A surface W atom (bonded to 10 W, and to O of the adsorbate; 0.3 Å above the adsorbate-free surface's top heavy atom) beside the adsorbed product of the step MoOCl4 → MoOCl3* + Cl* on bare W(110) surface (coverage 0.88 per nm²) was studied in r²SCAN+rVV10 (remark: not fully relaxed in its magnetic state; the product may have lower forms), where its length of the shortest tungsten–tungsten bond equals 2.72 angstrom, its length of the longest tungsten–tungsten bond equals 3.34 angstrom and its distance from surface W to the bonded O atom of the adsorbate equals 1.86 angstrom.